Calculated properties

Ni2HgSn (P6mm); PET-OMat-S (machine-learned potential); ΔEf: -0.1 eV atom⁻¹
IrNiSi (F-43m); DFT (PBE); ΔEf: 0.0 eV atom⁻¹
TaCu (Pm-3m), started as CsCl type; r2SCAN meta-GGA; ΔEf: 0.2 eV atom⁻¹
Sr2PbSnO6 (P4/mmm); DFT (PBE); ΔEf: -1.8 eV atom⁻¹
Al5P2As3 (Imm2); r2SCAN meta-GGA; ΔEf: -0.7 eV atom⁻¹
HfRu2IrO8 (Pmmm); DFT (PBEsol) (remark: doubtful: it includes the strain energy of another functional's geometry); ΔEf: -1.6 eV atom⁻¹
Ga3Zn (Pm-3m); PET-OMat-S (machine-learned potential); ΔEf: 0.0 eV atom⁻¹
Mg6ZnS7 (R-3m); r2SCAN+D3(BJ)-ATM (remark: doubtful: it includes the strain energy of another functional's geometry); ΔEf: -1.6 eV atom⁻¹
TaLiS2 (P6_3/mmc); PET-OMat-S (machine-learned potential); ΔEf: -1.1 eV atom⁻¹
Li3TaSe2Te2 (F-43m); DFT (PBEsol); ΔEf: -0.8 eV atom⁻¹
LiCuH2 (P4/mmm); DFT-LDA (remark: doubtful: it includes the strain energy of another functional's geometry); ΔEf: -0.2 eV atom⁻¹
LaNi2Ge2 (I4/mmm); DFT (PBEsol); ΔEf: -0.7 eV atom⁻¹
MgCdZn2Te4 (Cm); r2SCAN meta-GGA (remark: doubtful: it includes the strain energy of another functional's geometry); ΔEf: -0.7 eV atom⁻¹
Ge2SbGaTe5 (P3m1); DFT-LDA (remark: doubtful: it includes the strain energy of another functional's geometry); ΔEf: -0.1 eV atom⁻¹
ZnTe (P6_3/mmc); DFT (PBE); ΔEf: -0.2 eV atom⁻¹; vs expt.: ZnTe (F-43m): formation enthalpy = -117.57 kJ/mol
BaScSiH (P-6m2); MS2 (remark: doubtful: it includes the strain energy of another functional's geometry); ΔEf: -0.5 eV atom⁻¹